Computed values

crystal, symmetry, method, result, experiment
tetragonal LaTiSi, I4/mmm, DFT (PBE), net magnetic moment 0.00 μB/atom, -
tetragonal Mg3Au2In2, I4/mmm, DFT (PBE), volume 21.1 Å³/atom, -
KNa2Cd3P3, P63/mcm, r2SCAN meta-GGA, volume 24.6 Å³/atom, -
NaNbV2O8, Pmn21, r²SCAN+rVV10, bulk modulus 64 GPa, -
LuNi2Bi, Fm-3m, r2SCAN meta-GGA, volume 17.0 Å³/atom, -
cubic Rb(ClO4)Ne, F-43m, DD-r²SCANH with spin-orbit coupling, excess of the least direct gap over the band gap by DD-r2SCANH 0.00 eV, -
cubic YRuSb, F-43m, r2SCAN meta-GGA, net magnetic moment 0.00 μB/atom, -
tetragonal ordered Cs0.5Rb0.5H, P4/mmm, r²SCAN+rVV10, formation energy -0.27 eV/atom, -
Cs2LaIO6, Fm-3m, r²SCAN+rVV10, density 6.37 g/cm³; energy above competing phases 7 meV/atom; cohesive energy 4.30 eV/atom, -
orthorhombic Cs2P3, Fmmm, a fit to the RPA's screening (on r²SCAN's bands), inverse range of the screening 1.14 Å⁻¹, -
monoclinic AgVF7, P21, r²SCAN+U, volume 15.1 Å³/atom, -
spinel MgRh2O4, Fd-3m, r²SCAN+U+rVV10, formation energy -1.56 eV/atom, -
NaSrVO4, P21/c, r2SCAN meta-GGA, density 3.75 g/cm³; energy above competing phases -12 meV/atom; cohesive energy 5.54 eV/atom, -
β-HgCrO4, -, r²SCAN+rVV10, density 6.02 g/cm³; energy above competing phases 11 meV/atom; cohesive energy 3.99 eV/atom, HgCrO4 (monoclinic): density = 6.06 g/cm³ (298 K)
orthorhombic FeGe2S5, Ccc2, r2SCAN meta-GGA, formation energy -0.37 eV/atom, -
rhombohedral Gd8C4Br3, R-3m, r²SCAN+rVV10, density 7.72 g/cm³; energy above competing phases 23 meV/atom; cohesive energy 5.61 eV/atom; states at Fermi level 0.28 per eV per atom, -